Compound & Space group & System & Method & Remark & Result \\
\hline
ilmenite-type ZnTiO$_3$ & R$\bar{3}$ & (0001) biaxial strain, ε = +1.2% & r2SCAN+D3(BJ)-ATM & - & strain energy 3.914 meV/atom; average in-plane stress (tensile positive) 5.067 GPa \\
CdGaSbTe & R3m & (0001) in-plane biaxial strain of +2.25%, no out-of-plane cell relaxation & DFT-r2SCAN & - & strain energy 10.05 meV/atom; average in-plane stress (tensile positive) 2.116 GPa \\
tantalum niobium arsenide (TaNbAs$_4$) & Cm & +3% [001] uniaxial strain & GAM & - & strain energy 9.885 meV/atom; uniaxial stress σ (positive in tension) 6.077 GPa \\
cubic Si$_3$N$_4$ & - & (111) in-plane biaxial strain of +3%, no out-of-plane cell relaxation & non-SCC DFTB (tight binding) & - & strain energy 21.34 meV/atom; average in-plane stress (tensile positive) 11.71 GPa \\
Al$_3$B$_3$As$_4$Sb$_2$ & P3m1 & (0001) biaxial strain, ε = -1.5% & SG4 & - & strain energy 4.460 meV/atom; average in-plane stress (tensile positive) -2.483 GPa \\
beta-ZnMoO$_4$ & - & +1.5% [001] uniaxial strain & DFT-PBEsol & - & strain energy 1.408 meV/atom; uniaxial stress σ (positive in tension) 2.796 GPa \\
beta-TeO$_3$ & - & (10$\bar{1}$0) biaxial strain, ε = -0.8% & rMS-RPBEl & - & strain energy 1.529 meV/atom; average in-plane stress (tensile positive) -2.113 GPa \\
half-Heusler ZrPtSn & - & -1.5% [001] uniaxial strain & BEEF-vdW & - & strain energy 2.165 meV/atom; uniaxial stress σ (positive in tension) -2.097 GPa \\
Ti2Sn2Te3SSe4 & P1 & +1.2% shear strain between [010] and [001] & SevenNet-l3i5 (machine-learned potential) & - & strain energy 0.099 meV/atom; shear stress component 0.074 GPa \\
zinc-blende AlP & F$\bar{4}$3m & sheared by +3% between the [110] and [001] axes & r2SCAN+D3(BJ)-ATM & - & strain energy 3.849 meV/atom; shear stress component 2.020 GPa \\
intermetallic RuAl$_2$ & I4/mmm & -2.25% [110] uniaxial strain & DFT-PBEsol & - & strain energy 6.868 meV/atom; uniaxial stress σ (positive in tension) -7.172 GPa \\
strontium copper oxide (SrCu$_2$O$_2$) & I4$_1$/amd & +1.6% axial strain along [110] at fixed cross-section & DFT-PBEsol & - & strain energy 1.076 meV/atom; uniaxial stress σ (positive in tension) 1.487 GPa \\
gallium aluminum arsenide (GaAl$_2$As$_3$) & P3m1 & (10$\bar{1}$0) in-plane biaxial strain of +2%, no out-of-plane cell relaxation & GFN1-xTB (tight binding) & - & strain energy 7.798 meV/atom; average in-plane stress (tensile positive) 2.616 GPa \\
indium gallium aluminum phosphide (In$_2$Ga$_4$AlP$_7$) & Imm2 & -1% [100] uniaxial strain & DFT-PBEsol & - & strain energy 0.807 meV/atom; uniaxial stress σ (positive in tension) -1.202 GPa \\
Rb2Li2ThO4 & C2/m & +2.25% biaxial strain in the (010) plane & rMS-RPBEl & doubtful: the cell isn't fully relaxed & strain energy 4.850 meV/atom; average in-plane stress (tensile positive) 2.106 GPa \\
lithium tin bromide (LiSnBr$_3$) & P2$_1$/m & sheared by +3.38% between the [100] and [010] axes & DFT-PBEsol & - & strain energy 0.193 meV/atom; shear stress component 0.059 GPa \\